Simulation summary

[r2SCAN+rVV10] Ca2CoO3 (calcium cobalt oxide) (P-3m1, #164) (remark: doubtful: the run may have ended in a false, metastable or unconverged electronic or spin state): formation energy = -2.46 eV/atom
[DFT (PBEsol)] CaIn2PbI3Br3 (P1): transverse speed of sound in a polycrystal = 1.012 km/s, elastic Debye temperature = 100.4 K
[WC] Sr2Ge3Al5 (P-4m2, #115): volume = 22.1 Å³/atom
[DFT (PBEsol)] AlIn3Se4 (aluminum indium selenide) (Pm-3m, #221): density = 6.095 g/cm³, mean distance to the nearest neighbour = 2.861 Å, lattice constant a = 5.721 Å, mean distance from the Se site to its 6 nearest neighbours = 2.861 Å
[hybrid DFT (HSE06)] Fr2MgZnI6 (francium magnesium zinc iodide) (P-3m1, #164): theoretical smallest direct gap = 3.197 eV
[optB88-vdW] NbB3 (niobium boride) (R-3m, #166): density of states within about 0.2 eV of the Fermi level = 0.421 states/eV per atom
[hybrid DFT (HSE06)] CdZr3N4 (cadmium zirconium nitride) (I4/mmm, #139): volume = 12.2 Å³/atom
[DFT (r2SCAN)] ruthenium monoaluminide (Amm2, #38): density = 6.951 g/cm³, mean distance to the nearest neighbour = 2.451 Å, lattice constant a = 3.050 Å, lattice constant b = 9.235 Å, lattice constant c = 6.517 Å, mean distance from the Ru site to its first shell of neighbours = 2.743 Å [experiment: RuAl (B2, Pm-3m): density = 7.95 g/cm³]
[PET-OMAD-S+D3(BJ) (machine-learned potential)] MgCd3Te4 (magnesium cadmium telluride) (P-4m2, #115), with the lattice vectors of MgZn3Te4 (remark: without LO-TO splitting): highest zone-center phonon = 335 cm-1
[BEEF-vdW] Ga5NAs4 (R3m, #160): volume = 21.7 Å³/atom
[DFT (r2SCAN)] Na2LiRhCl6 (R3) (remark: without LO-TO splitting): highest zone-center phonon = 323 cm-1
[hybrid DFT (HSE06)] Ag3Sc2InSe6 (silver scandium indium selenide) (C2/m, #12): energy of mixing from AgScSe2 and AgInSe2 in the R-3m structure = 15.60 meV/atom, hole mass (harmonic mean over directions) = 0.455 m_e